Simulation summary

crystal, functional, remark, conduction band step from the substrate to the film [eV]
BiAlO₃ (112̄0)/hexagonal MoS₂ (0001) stack, r2SCAN+rVV10 with HSE06 band edges, this method missed its lab check, 0.32
Bi₂Al₄O₉ (100)/Bi₂O₂Se (103) stack, r2SCAN+rVV10 with HSE06 band edges, this method missed its lab check, 1.95